With r²SCAN, we obtain for the (001) face of Bi15Ni25S16 (space group Pm, No. 6) (remark: on the Ni side of (001), next to Ni) a H2 dissociation TS energy (r2SCAN) of 0.28 eV and a r2SCAN energy of H2 fragments coadsorbed on neighboring sites of 0.13 eV.